DFT results

Formula  Space group  System  observed  Theory  Remark  γ$_{surf}$ [J/m2]
(1 1 0) Zr$_{2}$PtZn surface  P4mm  t$_{film}$ = 7.1 Å  -  GGA-PBE  doubtful: it includes the strain energy of another functional's geometry  1.40
(1 1 0) AgCuAl$_{2}$ surface  P4mm  t$_{film}$ = 4.0 Å  -  PBE+D3  doubtful: it includes the strain energy of another functional's geometry  1.47
CdZnTe2  R3m  (11-20) surface, 9.0 Å film  -  PBE+D3(BJ)  -  0.42
(0 0 1) ReSTe surface  F$\bar{4}$3m  t$_{film}$ = 5.0 Å  -  DFT-LDA  doubtful: it includes the strain energy of another functional's geometry  0.86
(1 1 0) InSb surface  -  t$_{film}$ = 13.9 Å  -  SCAN  doubtful: it includes the strain energy of another functional's geometry  0.45
InGa2AlP4  Cm  (010) surface, 5.9 Å film  -  GGA-PBE  -  0.76
(1 0 0) ZrPtGe$_{2}$ surface  Pmn2$_{1}$  t$_{film}$ = 8.2 Å  -  GGA-PBE  -  1.15
(10$\bar{1}$0) 2H-LiNbS$_{2}$ surface  -  t$_{film}$ = 5.8 Å  -  GGA-PBEsol  -  1.52
(11$\bar{2}$0) Cu$_{2}$GaBi surface  P$\bar{6}$m2  t$_{film}$ = 4.1 Å  -  SevenNet-l3i5 (machine-learned potential)  -  0.39
Cd2ZnTe3  P3m1  (11-20) surface, 6.9 Å film  -  rev-vdW-DF2  doubtful: it includes the strain energy of another functional's geometry  0.34
(1 1 0) ZnTe surface  -  t$_{film}$ = 8.7 Å  surface energy = 0.56 J/m² ((110) face, fracture energy, fracture experiments)  GGA-PBEsol  doubtful: it includes the strain energy of another functional's geometry  0.33
(1 0 0) ordered Mg$_{0.8}$Zn$_{0.2}$O surface  C2/m  t$_{film}$ = 12.9 Å  -  rigid-ion Morse (force field)  -  2.87